We ran r2SCAN+D3(BJ)-ATM on the (100) surface plane of orthorhombic LiCaBi in Pnma (thickness t = 15.4 Å) and found that its surface energy per unit area is 1.03 J m⁻². When the (110) surface of ZrAu2Ga in Fm-3m (11.6 Å film) is calculated with r2SCAN+rVV10+SOC (remark: doubtful: it includes the strain energy of another functional's geometry), the surface energy per unit area is 1.44 J m⁻². We ran PET-MAD-S 1.6+D3(BJ) (machine-learned potential) on the (11-20) surface plane of rhombohedral ordered Hg0.25Zn0.75S0.75Se0.25 in R3m (thickness t = 5.9 Å) and found that its surface energy per unit area is 0.56 J m⁻². We ran r²SCAN on the (11-20) surface of Li2NbF6 in P-31m (9.9 Å film) and found that its surface energy per unit area is 1.05 J m⁻².